DFT results

Task: estimate the r2SCAN + SOC result for ZnGa₂Te₂S₂ (No. 5).
Answer: hole-band spin splitting 12 meV, valence-band spin-splitting coefficient α 0.20 eV Å, magnitude of the conduction-band spin splitting 0.00 meV and conduction band spin splitting parameter α_c 0.22 eV Å

Task: estimate the r2SCAN + SOC result for KLi₂LaBr₆ (No. 146).
Answer: hole-band spin splitting 10 meV, valence-band spin-splitting coefficient α 0.13 eV Å and magnitude of the conduction-band spin splitting 9 meV

Task: estimate the r2SCAN + SOC result for C12H6O3 (C2/c).
Answer: hole-band spin splitting 0.00 meV, valence-band spin-splitting coefficient α 0.00 eV Å, magnitude of the conduction-band spin splitting 0.00 meV and conduction band spin splitting parameter α_c 0.00 eV Å

Q: What does r2SCAN + SOC give for Li₂SiOS₂ (No. 36)?
A: The hole-band spin splitting is 1 meV and the magnitude of the conduction-band spin splitting is 0.00 meV.

Task: estimate the r2SCAN + SOC result for MgBeS2 (P-4m2).
Answer: hole-band spin splitting 0.00 meV and magnitude of the conduction-band spin splitting 0.00 meV

Task: estimate the r2SCAN + SOC result for phospham (No. 19).
Answer: hole-band spin splitting 0.00 meV and magnitude of the conduction-band spin splitting 0.00 meV

Task: estimate the r2SCAN + SOC result for SrAs2O4 (C2).
Answer: hole-band spin splitting 0.00 meV and magnitude of the conduction-band spin splitting 0.00 meV

Q: What does r2SCAN + SOC give for Na3PaSn2S6 (C2/m)?
A: The hole-band spin splitting is 0.00 meV, the valence-band spin-splitting coefficient α is 0.00 eV Å, the magnitude of the conduction-band spin splitting is 0.00 meV and the conduction band spin splitting parameter α_c is 0.00 eV Å.